{"compound": "plasma-free ALD of Mo metal on Mo(110) by successive pulses of Mo(C6H6)2, O2 and CH3OH", "system": "doses: 10 Pa for 2 s then 100 Pa for 10 s then 100 Pa for 10 s, with 5 s purges", "method": "a mean-field microkinetic model on r2SCAN+rVV10//rev-vdW-DF2 (worse than guessing on published processes)", "remark": "this model missed its lab check; the model has no sink for the precursor's carbon, so any that stays limits growth; saturation is unsure, as dense layers rebuild the surface; self-limited growth; may be a numerical spike; growth that counts as self-limited may still rise with the dose", "net Mo growth per cycle at 400 °C [atoms/nm²]": 9.9}